DFT results

* one chlorine atom introduced into the amorphous Ta₅₀C₂₅N₂₅ structure, mean over cells: r2SCAN (remark: not checked against measurements; a site's energy may be too low, if the glass itself settled; a most stable site has a host atom moved to another place, and a lower one may have been missed; the glass itself settled at a site, which makes this unsure; a learned potential made the glass) zero-point correction to the solution energy at the most stable site (from Cl2 gas) 0.03 eV, zero-point correction to the activation energy of diffusion 0.00 eV